compound; symmetry; functional; remark; result
Zn₂Sn₂Sb₃N; C2; r2SCAN; -; cell volume per atom 25.8 A^3/atom
P21/m TiS3(001) on Fm-3m HfO2(110); -; r2SCAN+rVV10 with HSE06 band edges; -; "valence band offset Ev(TiS₃) − Ev(HfO₂) 0.0192 eV; conduction band offset Ec(TiS₃) − Ec(HfO₂) -4.33 eV"
Pmmn CuTe(001) on Fd-3m La2Hf2O7(110); -; r2SCAN+rVV10 with HSE06 band edges; this method failed a lab check: a barrier's change between two metals on one substrate; "electron Schottky barrier 3.68 eV; hole Schottky barrier 2.23 eV"
PbTi₃O₇(001) (P2₁/m) on Si(111) (Fd3̄m); -; r2SCAN+rVV10; -; shortest interatomic distance across the interface 1.67 angstrom
SrS(100) (Fm3̄m) on MgS(100) (Fm3̄m); -; r2SCAN+rVV10; -; "separation work 0.391 J/m²; shortest interatomic distance across the interface 2.60 angstrom; interfacial dipole energy -0.589 eV"
HfSe₃/SiH heterobilayer; -; r2SCAN+rVV10 with HSE06 band edges; -; conduction band offset Ec(HfSe₃) − Ec(SiH) -2.01 eV
I4/mcm Ta2B(101) on Cmcm Nb2B3(010); -; r2SCAN+rVV10; -; "separation work 4.07 J/m²; shortest interatomic distance across the interface 2.34 angstrom; work function difference (Ta₂B minus Nb₂B₃) -0.505 eV"
Ag₂ZnSiS₄(010) (Pc) on Si(111) (Fd3̄m); -; r2SCAN+rVV10; -; shortest interatomic distance across the interface 2.29 angstrom
Ru on In2AsP(001); -; r2SCAN; -; interfacial energy 0.615 J/m²
Al(111) (Fm3̄m) on Tm(0001) (P6₃/mmc); -; r2SCAN+rVV10; -; "separation work 2.72 J/m²; shortest interatomic distance across the interface 2.86 angstrom; work function difference (Al minus Tm) 0.699 eV"
monolayer ZrS2 on Pt(110); -; r2SCAN+rVV10 with HSE06 band edges; "the sheet didn't stay whole; this method failed a lab check: a barrier's change between two contacts, against spectra"; "electron Schottky barrier 0.703 eV; hole Schottky barrier 1.28 eV"
In(101) (I4/mmm) on Fe₃Si(100) (Fm3̄m), coincidence cell 2; -; r2SCAN+rVV10; -; "separation work 2.56 J/m²; shortest interatomic distance across the interface 2.64 angstrom; work function difference (In minus Fe₃Si) -0.288 eV"